compound & space group & functional & K$_0$ [GPa] \\
\hline
cubic Be$_4$TeO$_3$ & P-43m & GGA-PBEsol & 130 \\
trigonal InHgRbBr$_6$ & P312 & GGA-PBEsol & 13 \\
trigonal Al$_9$Sc$_2$Zr & P-3m1 & GGA-PBEsol & 98 \\
ScZrIn6 & P4/mmm & PET-MAD-S 1.6 (machine-learned potential) & 64 \\
rhombohedral PbPd$_5$ & R32 & GGA-PBEsol & 174 \\
monoclinic HgAg$_2$SiS$_3$Te & Cm & MACE-MPA-0 (machine-learned potential) & 38 \\
orthorhombic Ca$_6$PdSb$_2$Au$_3$ & Immm & MACE-MPA-0 (machine-learned potential) & 42 \\
tetragonal ordered Mg$_{0.5}$Zn$_{1.5}$LaAl$_2$ & P-4m2 & PET-MAD-S 1.6 (machine-learned potential) & 67 \\